- melt-quenched amorphous InGaZnO4 (quench rate 3 K/ps), O atom (neighbours Ga at 1.82 Å (which has 3 O), Ga at 1.85 Å (4 O), In at 2.35 Å (5 O); 2.39 Å from the defect) at an O vacancy holding one H (charge 0; as H on metal; the missing O was bonded to 2 In, 1 Ga and 1 Zn; nearest metals Zn at 1.9 Å, Ga at 1.9 Å, In at 2.0 Å, In at 2.4 Å and Zn at 3.2 Å): HSE06 on r2SCAN geometries (remark: a learned potential made the glass; it may ionize in a larger cell; this form is never the stable one in HSE06) net s spin on the atom (in its PAW sphere) 0.003 electrons, net p spin on the atom (in its PAW sphere) 0.047 electrons